formula  symmetry  theory  result
CaMn3N3  P21/m  r²SCAN  maximum spin moment within an atomic sphere 3.18 μB
Y4(Te4O10)(SO4)4  P-1  r²SCAN+SOC  r2SCAN gap with SOC 4.19 eV
Ga3ZnNi4Y2  No. 115  r²SCAN  relative change in magnetic moment per unit volumetric strain, (dM/M)/(dV/V) 4.61; K 117 GPa
Mg2GaO5B  No. 55  r²SCAN shifted to the HSE06 gap  real part of the refractive index for E ∥ a at 589 nm 1.75; refractive index for 589 nm light polarised parallel to the b-axis 1.74; refractive index along the c axis at 589 nm 1.74
ThCe2Rb3Te6  No. 12  HSE  calculated VBM–CBM gap 0.0 eV
Fe11WLa  No. 44  r²SCAN  density of electronic states at εF 0.64 per eV per atom
CoSr3ON2  No. 123  r²SCAN  ratio of bulk to shear moduli (K/G) 1.71; longitudinal sound velocity 5.47 km/s; shear wave velocity 3.14 km/s; average sound velocity 3.49 km/s; Debye temperature θD 395 K; amorphous limit of the lattice thermal conductivity 0.95 W/(m·K)
FeMnLi4O6  No. 5  HSE  magnitude of the largest Fe magnetic moment within atomic spheres 3.33 μB; magnitude of the largest Mn magnetic moment within atomic spheres 2.60 μB
CuPd2  No. 139  r²SCAN  Pd 4d contribution to N(EF) in states per eV per Pd atom 1.08; Cu 3d contribution to N(EF) in states per eV per Cu atom 0.50
Mn2RhPt  I4/mmm  r²SCAN  shear modulus of elasticity 86.7 GPa; Young's modulus 221 GPa; Poisson ratio 0.28; D_calc 11.9 g/cm^3; K 164 GPa; universal anisotropy index A^U 0.66
NbAlB  Cmcm  r²SCAN  Nb 4d contribution to N(EF) in states per eV per Nb atom 0.85; Al 3p contribution to N(EF) in states per eV per Al atom 0.16; B 2p contribution to N(EF) in states per eV per B atom 0.072
Al2Ca3  No. 15  r²SCAN  ΔHf -0.2 eV/atom